SiCl adsorbed on Ni-terminated δ-Ni2Si(100) (axes b < a < c) precovered with 9.6 SiCl per nm², simulation cell of 1.05 nm² in the surface plane
functional: optB88-vdW//rev-vdW-DF2
remark: the same calculation in rev-vdW-DF2 missed its lab check on clean surfaces; the surface itself rearranges; the layer rearranges into a higher form than its reference, and a lower one may exist; an adsorbed state may be short-lived
energy of formation from SiH₄(g), HCl(g) and H₂(g): 1.26 eV
ΔE_ads relative to the clean surface (positive = weaker adsorption): 2.92 eV